compound  symmetry  case  method  surface energy per unit area [J m-2]
InPbCaNaSe4  C2/c, monoclinic  (112) face  r2SCAN meta-GGA  0.36
ScMnCo4Al2  P4/mmm  (112) surface  DFT (PBEsol)  2.41